According to r2SCAN, B6Ir4La3Ru4 [Fmmm] has a calculated bandgap of 0.00 eV. At the r²SCAN+rVV10 level, KYCu2P2 [P-3m1] shows a density of 4.44 g/cm^3, an energy relative to competing phases of -24 meV per atom, a crystal binding energy relative to isolated atoms of 4.30 eV/atom and a DOS at the Fermi level of 0.17 per eV per atom. According to HSE06, on the structure from r²SCAN, Gd3Na2O20VW4 [I-4] has a high-frequency dielectric constant of 3.81. At the r2SCAN level, Sc3Mg7N2 [R-3m] shows a maximum local magnetic moment of 0.27 μ_B, a Js of 0.00 T, a magnitude of the spin polarization at the Fermi level of 0.00 % and an energy gain of the FM state over the most stable alternative spin configuration of -27 meV per magnetic atom.